First-principles data

[r²SCAN+rVV10] ZrP2S6 [Fdd2] (remark: elastically unstable): elastic stiffness C11 = 16.5 GPa, elastic stiffness C12 = 8.9 GPa, elastic stiffness C13 = 3.7 GPa, elastic stiffness C22 = 21.5 GPa, elastic stiffness C23 = 15.6 GPa, elastic stiffness C33 = 48.1 GPa
[DFT (r2SCAN)] Cu3 Fe2 Pt4 [No. 12]: partial DOS of Fe 3d states at EF per eV and Fe atom = 0.54, partial DOS of Pt 5d states at EF per eV and Pt atom = 0.29, partial DOS of Cu 3d states at EF per eV and Cu atom = 0.12
[DFT (r2SCAN)] Mg1 Mo1 Zr1 [No. 129]: partial DOS of Zr 4d states at EF per eV and Zr atom = 1.12, partial DOS of Mo 4d states at EF per eV and Mo atom = 0.52
[r²SCAN+rVV10] As2 Ba6 Bi1 Cl3 [No. 12]: magnitude of CQ(As) = 26.9 MHz, highest ν_NQR(As) = 13.5 MHz
[DFT (r2SCAN)] Mn5 V4 Zn1 [No. 123]: d(log moment)/d(log volume) = 1.29, bulk modulus (K) = 95.1 GPa
[DFT (r2SCAN)] Al3 Ni1 Y1 [No. 62]: imaginary part of the dielectric constant due to interband transitions at 0.5 eV = 58, imaginary part of the dielectric constant due to interband transitions at 0.75 eV = 41, imaginary part of the dielectric constant due to interband transitions at 1 eV = 29, imaginary part of the dielectric constant due to interband transitions at 1.25 eV = 25, imaginary part of the dielectric constant due to interband transitions at 1.5 eV = 22, imaginary part of the dielectric constant due to interband transitions at 2 eV = 18
[hybrid DFT (HSE06)] NaNiNpS3 [Cmcm]: computed electronic band gap = 1.39 eV
[DFT (r2SCAN)] Ge3 In1 Ir4 La2 [No. 115]: wavelength of the dip in reflectivity = 460 nm, reflectance at the local minimum of the reflection spectrum = 44 %